DFT results

compound & symmetry & case & method & remark & result \\
\hline
AlCoCu & F-43m, cubic & - & DFT-PBE & - & density of states within about 0.2 eV of the Fermi level 1.054 states/eV per atom; mean Fermi velocity 2.569 10⁵ m/s; spin polarisation near the Fermi level -42.59 %; shear modulus (Hill average) 3.52 GPa; Young's modulus (Hill average) 10.44 GPa; elastic constant C12 107.0 GPa \\
Pt2SSe3 & P2/m, monoclinic & 2D sheet, 2 layers & PBE+D3(BJ) & doubtful & density of states within about 0.2 eV of the Fermi level 0.143 states/eV per atom \\
As2Ga2ScTa & F222, orthorhombic & (110) slab, 8.8 Å film & DFT-PBEsol & - & density of states within about 0.2 eV of the Fermi level 0.306 states/eV per atom \\
MoTa & - & (010)-oriented slab, about 14 Å thick ({110} on the underlying cubic axes), with W for the outermost Ta & DFT-r2SCAN & - & density of states within about 0.2 eV of the Fermi level 0.614 states/eV per atom \\
CoFe & - & (11-20)-oriented slab, about 9 Å thick, with Mn for the outermost Fe & r²SCAN+rVV10 & doubtful: the cells may differ in a second way, such as a distortion that only some of them made, so their differences needn't come from the stated change & density of states within about 0.2 eV of the Fermi level 0.557 states/eV per atom; spin polarisation near the Fermi level -46.52 %; largest spin moment on one atom 3.996 μB \\
AuSn4 & - & (001)-oriented slab, about 10 Å thick, with Pb for the outermost Sn & revPBE & - & density of states within about 0.2 eV of the Fermi level 0.501 states/eV per atom \\
PtNiZn2 & Pmmm & (110) surface, 10.7 Å film & vdW-DF-cx & - & density of states within about 0.2 eV of the Fermi level 0.377 states/eV per atom \\
GeNi2Si & Pmn2_1, orthorhombic & - & DFT (LDA) & - & density of states within about 0.2 eV of the Fermi level 0.260 states/eV per atom \\